| formula | space group | method | E_form (5 nm NP, MLFF-only slab relaxation) [eV atom⁻¹] |
|---|---|---|---|
| cubic BaSnO3 | Pm-3m | r²SCAN, with faces that PET-OMat relaxed and DFT didn't | -2.353 |
| B2 FeRh | - | r²SCAN+rVV10, with faces that PET-OMat relaxed and DFT didn't | -0.016 |
| CIn2NbV | R3m | r²SCAN, with faces that PET-OMat relaxed and DFT didn't | -0.209 |
| TiBe | Pm-3m | r²SCAN+rVV10, with faces that PET-OMat relaxed and DFT didn't | 0.068 |